Simulation summary

We ran LDA on polar orthorhombic (Pca21) ZrO2 with Ca on 6.25% of the cation sites and Nb on 12.5% of the cation sites (stress-free, one quasi-random Zr26Nb4Ca2O64 cell, uniform polarization reversal with oxygen crossing the cation planes, through Pbcm) (remark: the same calculation in r2SCAN+rVV10 missed its lab check; real films switch at far lower fields) and found that its intrinsic coercive field from max. dE/dP along the path, forward switching is 15.0 MV/cm and its intrinsic switching field from the maximum slope of the energy path, backward is 17.1 MV/cm. We ran RPBE ΔSCF on r2SCAN+rVV10 geometries on an N atom (in C12H30MoN4; bonded to 2 C and Mo) of reacted Mo(NtBu)2(NMe2)2 (split into C10H24MoN3 (on W) and C2H6N (on W)) on clean (110) surface of tungsten (surface coverage 0.67 nm⁻²) (remark: its lab check passed, but had no case like this; other products may be lower) and found that its N 1s core-level binding energy (CLBE, Fermi-level reference, aligned to one measured peak) is 397.81 eV. When a nearest-neighbor La_Hf–Ta_Hf pair in m-hafnium oxide (charge -1, spin 1/2, about C1 symmetry, nucleus: O with 1 Ta at 2.04 Å and 2 Hf at 2.08 to 2.13 Å, 2.04 Å from the atom with the most spin) is calculated with DD-PBE0 on HSE06 geometries (remark: the sign means little, as η is near 1), the oxygen-17 quadrupole coupling constant (QCC) is -1.76 MHz. When Mo(PF3)6(a) → Mo(PF3)5(a) + PF3(a) on iodine-precovered molybdenum (110) at 3.4 I nm⁻² (surface cell area 1.75 nm²) is calculated with optB88-vdW//rev-vdW-DF2 (remark: the same calculation in rev-vdW-DF2 missed its lab check on clean surfaces' barriers; an adsorbed state may be short-lived; the barrier may be too high, as the path starts above the reactants' lowest state; only an estimate, as no saddle converged), the reverse reaction barrier with respect to separately adsorbed products is 3.50 eV. We ran r2SCAN on an O atom (bonded to 2 In and 1 Ga; to 2 In and 2 Zn without the defect; 3.60 Å from the defect) at interstitial H (charge -1; as a hydroxyl; nearest metals Zn at 2.4 Å, In at 2.6 Å, Ga at 2.6 Å, In at 2.7 Å and In at 2.9 Å) in a-In–Ga–Zn–O with cation ratio In:Ga:Zn = 3:1:1 (remark: not checked against measurements; a learned potential made the glass; metals trap two of the electrons, and in HSE06 such forms are almost never as stable as charge +1; includes a lasting rearrangement of the glass; without the cell's charged background, about 0.2 eV higher per unit of positive charge; with the core hole its sign may differ) and found that its initial-state O 1s core-level shift (CLS) from the mean O binding energy in the defect-free film is -0.35 eV and its initial-state O 1s core-level shift (CLS) from the same atom's binding energy in the pristine structure is -0.46 eV. When a top Hf atom (originally bonded to 6 F; already out on the surface, 6.3 Å from its lattice site) carrying 4 HCOO (the surface has 4 F fewer) on fluorine-terminated m-HfO2(-111) with a F surface density of 18.3 nm⁻² (rebuilt surface structure, A_cell = 1.31 nm²) is calculated with r2SCAN+rVV10 (remark: the surface has many rebuilt forms, and lower ones may exist; the surface is metastable, as it has a lower form), the Bader net atomic charge (NAC) of Hf is 2.85 e, the combined Bader charge of the ligands is -2.72 e, the displacement of the Hf atom toward the vacuum is 0.37 Å, the shortest bond length between the Hf atom and the surface is 2.13 Å and the remaining surface coordination of the Hf atom, ligands excluded is 1. When Mg_3 on clean rutile TiO2(110) (no chemical reaction with the support) is calculated with rev-vdW-DF2 (remark: the same calculation in r2SCAN+rVV10 missed its lab check; the program warned about an electronic state; depends on the slab's thickness), the flat-lying to heaped or upright conversion energy is 0.78 eV. When a gain peak (mostly the Si-H stretch of SiH2 bonded to Cl and Ge) in the infrared difference spectrum (after less before, reacting groups only, field normal to the surface, 20 cm-1 line width) of the step SiH2Cl2(g) → SiH2Cl* + Cl* (at two bonded surface atoms (bare Si and bare Ge)) on otherwise hydrogen-terminated Si(110) surface (cell area 1.3 nm²) is calculated with r2SCAN+rVV10 (remark: the product may have lower forms), the ω_harm is 2202 cm-1. When the reaction Mg-O + NH3 → Mg-NH2 + H-O of one molecule with one Mg-O bond in amorphous CaMgSi2O6 (at one 1.99 Å bond picked as typical, with the attacked Mg bonded to 5 O, and the leaving O to 1 Si, 1 Mg and 1 Ca at angles of 101° and 114° to the bond) is calculated with r2SCAN+rVV10 (remark: barely checked against measurements; a learned potential made the glass; other bonds change too; probably about 0.2 eV too low, to judge by coupled cluster on molecules; the search is unsure in glasses with a metal; includes the molecule's move from another atom, where it may react more easily; the product is barely a minimum), the reaction barrier measured from the molecule's most stable state beside the bond is 2.01 eV. We ran optB88-vdW//rev-vdW-DF2 on atomic H adsorbed on Al-terminated RuAl(100) precovered with 2.5 Me-amd per nm² (1.61 nm² cell, Me-amd: N,N'-dimethylacetamidinate) (remark: the same calculation in rev-vdW-DF2 missed its lab check on clean surfaces) and found that its ΔE_f (vs. H2(g)) is -0.45 eV. When [Ga(C7H4O3)(H2O)4]+ in aqueous media (octahedral, singlet, ligand bound by 1 carboxyl O and 1 phenolic O; ligand, in any protonation state: salicylate) is calculated with ωB97M-V/SMD//B3LYP-D4 with no outer waters, the HOMO energy is -8.420 eV, the orbital energy of the possibly diffuse LUMO is 0.350 eV, the ΔE_solv (continuum model) is -476.5 kJ mol⁻¹ and the electric dipole moment μ (centre-of-mass origin) is 24.16 D. When a nearest-neighbor P_Si–Ti_Hf pair in zircon-type hafnium silicate (charge -2, spin 1/2, about C1 symmetry, nucleus: P with 3 O at 1.56 to 1.59 Å and 1 Si at 2.30 Å, part of the defect, 2.95 Å from the atom with the most spin) is calculated with DD-PBE0 on HSE06 geometries, the spin density integrated over the atom's Voronoi cell is 0.000 electrons. When the C-decorated Σ19 (331)[1-10] symmetric tilt GB in face-centred cubic Cu (interstitial solute, 0.9×10¹⁴ atoms/cm²) is calculated with PBEsol + Landauer transport (remark: the same calculation in r2SCAN missed its lab check on pure metals' clean boundaries; may not be converged), the solute-induced increase in specific grain boundary resistance is 0.045 fΩ m², the Sharvin-corrected specific resistance is 0.297 fΩ m², the 1 − T̄ (T̄ = mean electron transmission probability) is 25.6 % and the Landauer conductance per unit area is 0.8611 ×10¹⁵ S/m². When Ir on Ga's site in β-Ga2O3 [C2/m] (charge +1, spin 1/2, on the Ga site with 6 O at a mean 2.00 Å, about Cs symmetry, nucleus: Ga with 4 O at 1.82 to 1.91 Å, 3.36 Å from the atom with the most spin) is calculated with HSE06 (remark: the isotropic part lacks core polarization), the ⁶⁹Ga A-tensor eigenvalue of least magnitude is 27.5 MHz, the intermediate-magnitude principal value of the ⁶⁹Ga hyperfine tensor is 27.8 MHz and the largest-magnitude principal value of the ⁶⁹Ga hyperfine tensor is 37.0 MHz. When the first intermediate in the aqueous oxidation of the Si-H bond of SiH2(NH2)-H (a cluster model of hydrogen-rich nitride or polysilazane) by HO2⁻ (3 further explicit waters, etchant at 1 mol/L, multistep oxidation; at this point: adduct) is calculated with B3LYP-D4/C-PCM, the Si–H distance to the leaving group is 1.509 Å, the length of the new Si-O bond is 1.900 Å and the ∠(new bond, bond to LG) is 79 °. When an ordered monolayer of the phosphonic acid C12H27O3P (R-PO(OH)2 → RPO3H* + ½ H2, R = dodecyl) on (0001) face of bare titanium (coverage 3.85 molecules nm⁻², 2 per surface cell) is calculated with BEEF-vdW on rev-vdW-DF2 geometries (remark: not checked against measurements; r2SCAN+rVV10's magnetism here may be an artefact), the Φ_bare is 4.53 eV. When Be interstitial migration in titanium diboride (TiB2) [P6/mmm] is calculated with RPBE on r2SCAN geometries (remark: not checked against measurements; may not be converged with the cell's size), the solution energy at the highest saddle point, relative to bulk Be is 6.38 eV. When an O vacancy in amorphous In-Ga-Sn oxide (In:Ga:Sn = 1:1:1) (mean over 3 sites with 1 In + 1 Ga + 1 Sn around the O site, Fermi level at the conduction band minimum, against ½O2) is calculated with HSE06 (remark: a learned potential made the glass; not checked against measurements), the ΔE_f (charge +2) is 2.14 eV. When a Si vacancy with added H near the interface of nitrided SiO2 on 4H-SiC(11-20) (2.2 Å into the 4H-SiC from interface 1) is calculated with r2SCAN (remark: one site in one model; the defect moves or rebonds away from this site; includes a wider rearrangement of the stack; not checked against measurements), the BE w.r.t. free H atom (positive = bound, midgap E_F in 4H-SiC) is 3.93 eV. We ran RPBE//r2SCAN+rVV10 on the reaction O-SiH(NMe2)2* + H2O → O-SiH(NMe2)(OH)* + HNMe2 (co-reactant's ligand exchange; following O-H* + SiH(NMe2)3 → O-SiH(NMe2)2* + HNMe2; the grafted Si is bonded to one O of the surface) on OH-covered a-SiO2 with 4.1 OH nm⁻² (1.45 nm² surface cell) (remark: r2SCAN+rVV10 missed its lab check on barriers; a higher saddle may lie on the way; one patch of a glass that a learned potential made; the by-product is still bonded) and found that its reverse barrier (largest rise from a minimum to a saddle) is 0.40 eV. We ran r2SCAN on Ga on Si's site next to interstitial O in zinc-blende SiGe [F-43m] (an ordered alloy, charge -1, Cs symmetry, local vibrational mode: the highest of 3, mainly a stretch of Si-O) and found that its harmonic vibrational wavenumber is 1005 cm-1, its harmonic wavenumber for a supercell of 64 lattice sites with single-k-point sampling is 1011 cm-1, its harmonic vibrational frequency with ¹⁸O substituted for ¹⁶O at the defect O atom is 962 cm-1 and its harmonic wavenumber for ²⁸Si → ³⁰Si substitution at a site 1.61 Å from the O atom of the defect is 997 cm-1. We ran PBEsol on r2SCAN geometries on vacancy-mediated migration of Ge in rhodium silicide (RhSi) [Pnma] (Si-substitutional, in a pair with V_Si, axes chosen so that c > a > b, rich limits at Δμ_i = 0 or zero vacancy formation energy, whichever is reached first, without other compounds) (remark: the same calculation in r2SCAN missed its lab check; diffusion in real samples may be far faster) and found that its activation energy of diffusion with equilibrium vacancies, Rh-rich is 2.47 eV and its activation energy of diffusion with equilibrium vacancies, Si-rich is 4.24 eV. We ran r2SCAN on B diffusion along the coincidence interface of Cu(111) with β-Si3N4(0001) (periodic interface cell with 9:1 surface cells, 0° between the lattices, Si3N4 strain -0.3% × -0.3%) (remark: this method missed its lab check; an idealized interface) and found that its energy penalty for substitutional occupancy by B relative to its most stable state there is 0.11 eV and its energy of B in the interstitial position above its ground-state configuration there is 0.00 eV. When a C atom (in C6H14NSi; bonded to 3 H and C; one of 2 alike) of reacted SiH3(NiPr2) (split into C6H14NSi (on N and Si), H (on Si) and 2 × H (on N)) on pristine (0001) facet of β-phase Si3N4 (surface coverage 0.67 nm⁻²) is calculated with HSE06 ΔSCF on r2SCAN+rVV10 geometries (remark: not checked against measurements; the surface is metastable, as it has a lower form; other products may be lower), the ΔE_B(C 1s) relative to C coordinated by 3 H and one C in SiH3(NiPr2) gas is -0.28 eV.